{"compound": "SrBa3Sb2O9", "space_group": "P-1", "method": "r2SCAN", "gap slope with pressure [meV/GPa]": 73.4, "calculated gap slope with log volume [eV]": -6.90, "calculated least direct gap slope with log volume [eV]": -6.56, "hydrostatic bulk modulus [GPa]": 94.1}
{"compound": "PtI2Cl2", "space_group": "Cmmm", "method": "r²SCAN+rVV10", "gap slope with pressure [meV/GPa]": -121, "calculated gap slope with log volume [eV]": 3.04, "calculated least direct gap slope with log volume [eV]": 3.93, "hydrostatic bulk modulus [GPa]": 25.2}